Computed values

Compound; Space group; System; Functional; Result
half-Heusler MgPtSn; -; -; r²SCAN; magnetic moment 0.00 μB/atom
Zr2TaNb; Immm, No. 71; (010) surface; r2SCAN+rVV10; work function φ 4.03 eV
AlOF; Pmn21, No. 31; -; HSE; theoretical energy gap 6.48 eV
Na4ZnO3; C2/m; -; r²SCAN; "crystal density 3.06 g/cm^3; energy above the lowest-energy combination of other phases 65 meV/atom; cohesive energy of the solid 3.21 eV atom⁻¹"
Zr6Au2O; Pmmm, No. 47; -; a learned potential, which relaxed it where DFT didn't; "relaxed volume (MLIP only) 18.83 Å3/atom; E_form (relaxed and evaluated with an ML potential) -0.925 eV atom⁻¹; energy above hull after MLIP-only relaxation 44 meV/atom"
CoB; Cmcm, No. 63; (111) surface, treated as non-magnetic; r²SCAN; work function φ 5.33 eV
As in Si(001) at −3% strain under Ga at Δμ = −1.1 eV; -; -; our DFT code (r2SCAN); "surface free energy γ_s 1.46 J/m^2; mean value of the surface stress 1.51 N/m; phase-boundary distance 0.33 eV; segregation energy (E_segr) -1.26 eV"
PdGa; Pm-3m, No. 221; -; r²SCAN; "crystal density 10.03 g/cm^3; cohesive energy of the solid 4.03 eV atom⁻¹; D(E_F) 0.319 per eV per atom"
Ce in a {Ca8Lu3Y1}[Mg4Al2Sc2](Si12)O48 host; -; -; VASP (LDA); "host lattice constant 11.875 angstrom; emitted photon energy 2.365 eV; vibrational linewidth at 300 K 228 meV"
SnS:Na (N_Na = 10^19.3 cm⁻³, T_growth = 650 °C, anion share = 1); -; -; our DFT code (r2SCAN); "decimal logarithm of the hole number density per cubic centimetre 20.34; acceptor energy level 0.00141 eV; log10 of the compensating charge density in e/cm³ 14.79; supersaturation (μ − μ_sat) -0.383 eV"
Pb2Ti7SnO20; Cmm2, No. 35; (010) surface, against: ZnO; HSE06, with the vacuum from r2SCAN+rVV10; "ionization energy (HSE06) 8.20 eV; HSE06 electron affinity 5.68 eV"
Tb2ThNi2; C2/m; -; r²SCAN; average volume per atom 23.3 Å3/atom
CuInSe2 with 30% CuGaSe2, doped with 10^17 cm⁻³ Zn, grown at 350 °C with anion share 1 and copper share 0.8; -; -; VASP (PBEsol); "acceptor energy level 0.0393 eV; supersaturation (μ − μ_sat) -0.537 eV"
LaPtCuSn2; P4/nmm; -; r²SCAN; theoretical energy gap 0.00 eV
MnIBr; P2221, No. 17; -; r2SCAN+rVV10; "crystal density 4.20 g/cm^3; energy above the lowest-energy combination of other phases 64 meV/atom; cohesive energy of the solid 3.08 eV atom⁻¹"
⅔ CN + ⅓ Sb on the C face of 3C-SiC(111) at −1% strain; -; -; GGA-PBEsol; reaction energy for surface grafting 0.475 eV per site
ZnAc2O4; Cmce, No. 64; -; r²SCAN; average volume per atom 15.0 Å3/atom
K2Tl10U3O15; Cm, No. 8; point defect N_O; the study of a defect (r2SCAN, against HSE06's band edges); defect formation enthalpy at mid-gap E_F under the growth conditions most favourable to the defect 3.10 eV
KLaSbH; P4/nmm, No. 129; -; r2SCAN+rVV10; magnetic moment 0.00 μB/atom
Ca2Si3; Cmcm, No. 63; (131) surface; r²SCAN; surface energy γ 0.69 J/m^2
UCu4Si2; Cmmm, No. 65; -; r²SCAN; ΔH_f -0.27 eV atom⁻¹
Ba3BiO; Pm-3m; -; r2SCAN+rVV10; magnetic moment 0.00 μB/atom
ScTiN2; Fd-3m, No. 227; -; r²SCAN; "crystal density 4.87 g/cm^3; energy above the lowest-energy combination of other phases -2 meV/atom; cohesive energy of the solid 6.64 eV atom⁻¹; D(E_F) 0.30 per eV per atom"
LaRh6GaGe3; P-6m2; -; r²SCAN; magnetic moment 0.00 μB/atom